DFT results

At the DFT-r2SCAN level, ordered Ta$_{0.5}$Nb$_{0.5}$PtPd$_{4}$ [C2/m, no. 12] shows a shortest Pt–neighbor distance in the first coordination shell of 2.734 Å and a first-shell Pt bond distance (max.) of 2.797 Å.